First-principles data

r²SCAN predicts that Li₂Pb₂CuB₄O₁₀ (space group C2/c, No. 15) has an effective hole mass parallel to b of 27 m0 and an effective hole mass 17° away from the [101] direction of 36 m0.
r²SCAN gives bismuth(III) oxide (space group Pbcn, No. 60) an effective mass of holes in the a direction of 1.0 m0, a m*_h,∥c of 2.3 m0 and an effective hole mass parallel to b of 4.1 m0.
r2SCAN+rVV10 gives C₁₆H₁₂N₂O₆Zn (space group P1̄, No. 2) an effective hole mass 15° away from the [110] direction of 20 m0 and an effective hole mass 18° away from the [11̄0] direction of 26 m0.
r²SCAN gives AgAs₂O₆ (space group C2/m, No. 12) an effective hole mass 16° away from the [101̄] direction of 0.73 m0 and an effective hole mass parallel to b of 0.99 m0.